r2SCAN, without spin-orbit coupling, averaged at 300 K, over all directions run on orthorhombic SbO(AsO4) [#19] finished: average hole effective mass = 7.52 m₀
r2SCAN run on rhombohedral Zr8Pb3C7 [#166] finished: net magnetic moment μ = 0.0 μB/atom